## Cd1 S5 Sr4 (I4/mmm, no. 139)
r2SCANh results
calculated E_g^dir: 2.878 eV

## CaZrBi2 (R-3m)
HSE06 hybrid DFT results
single-crystal elastic constant C13: 39.75 GPa
single-crystal elastic constant C33: 80.41 GPa
single-crystal elastic constant C44: 41.88 GPa
polycrystalline Poisson's ratio ν (Hill average): 0.265
polycrystalline longitudinal sound velocity: 3.475 km s⁻¹
transverse sound velocity v_t of the polycrystalline aggregate: 1.966 km s⁻¹

## Ti3Pt4 (I4/mmm)
r2SCAN-L results
E_f: -0.83 eV atom⁻¹

## Ca1 Co1 H6 Na1 (F-43m, no. 216)
GW (G₀W₀@HSE06) results
calculated band gap: 4.57 eV

## Hg1 S2 Te1 Zn2 (P3m1, no. 156)
HSE06 hybrid DFT results
E_f: -0.58 eV atom⁻¹

## Au3 Bi1 S4 (I-42m, no. 121)
rev-vdW-DF2 results
remark: without LO-TO splitting
maximum zone-center phonon frequency (no LO-TO splitting): 270 cm⁻¹

## Al3 Bi1 In1 P3 (P3m1, no. 156), at 3 GPa
DFT (PBEsol) results
remark: without LO-TO splitting
maximum zone-center phonon frequency (no LO-TO splitting): 450 cm⁻¹

## Fe1 W5 (P4/mmm, no. 123)
DFT (PBEsol) results
transverse sound velocity v_t of the polycrystalline aggregate: 2.675 km s⁻¹
Debye temperature from elastic constants: 361.8 K

## Al1 In1 S3 Se3 Zn3 (P1, no. 1)
optB88-vdW results
orientationally averaged effective hole mass (harmonic average): 0.721 m_e
ΔH_mix relative to Zn3InAlSe6 (R3) and Zn3InAlS6 (R3): 5.194 meV/atom

## Al1 In2 P1 Sb2 (P3m1, no. 156)
optB86b-vdW results
remark: doubtful: it includes the strain energy of another functional's geometry
E_f: -0.13 eV atom⁻¹

## Mg4 Sn1 Te5 (I4/mmm, no. 139)
r2SCAN meta-GGA results
lowest optical phonon frequency at Γ (imaginary shown as negative): 38.04 cm⁻¹

## Cd3 Hg1 Se5 Te1 Zn2 (Cm, no. 8)
DFT-LDA results
calculated band gap: 0.16 eV